{"formula": "gas-phase reaction Ga(dmap)3 → Ga(dmap)2 + dmap", "case": "dmap: 1-dimethylamino-2-propoxo", "xc": "ωB97M(2)//PBE0-D3(BJ)", "remark": "not checked against measurements", "bond dissociation enthalpy at 298 K [kJ/mol]": 406.8}
{"formula": "gas-phase reaction SiFCl3 → SiCl3 + F", "xc": "CCSD(T)//PBE0-D3(BJ)", "bond dissociation enthalpy at 298 K [kJ/mol]": 645.4}
{"formula": "gas-phase reaction Ir(allyl)(chd) → Ir(allyl) + chd", "case": "chd: 1,3-cyclohexadiene", "xc": "ωB97M(2)//PBE0-D3(BJ)", "remark": "not checked against measurements", "bond dissociation enthalpy at 298 K [kJ/mol]": 344.3}
{"formula": "gas-phase reaction AlMe3(NCMe) → AlMe3 + MeCN", "case": "NCMe: acetonitrile", "xc": "ωB97M(2)//PBE0-D3(BJ)", "remark": "this method missed its lab check", "bond dissociation enthalpy at 298 K [kJ/mol]": 69.2}